Computed values

Compound & Case & Functional & Transition-state I–Si bond length for the bond being broken [Å] & Modulus of the imaginary harmonic frequency of the transition structure on a rigid slab [cm-1] & net charge on the adsorbate at the saddle point (Bader partitioning) [e] & Zero-point vibrational energy correction to the forward reaction barrier [eV] \\
\hline
the reaction SiH2I2* → SiH2I* + I* on Si-terminated tetragonal MoSi2(112) precovered with 2.4 (CH3)3CN per nm² & 1.65 nm² cell & rev-vdW-DF2 & 2.58 & 63 & -0.21 & -0.05 \\